DFT results

When Mg substituting for Al near the a-Al<sub>2</sub>O<sub>3</sub>/a-InGaZnO<sub>4</sub> interface (0.5 Å into the amorphous Al2O3 from interface 2, at a site bonded to 4 O) is calculated with r²SCAN (remark: one site in one model; a metastable level in HSE06; the glass itself may hold the carrier; not converged with the cell's size; the same calculation in HSE06 missed its lab check), the ε(0/-1) − E<sub>VBM</sub>, a-InGaZnO<sub>4</sub> is 0.46 eV.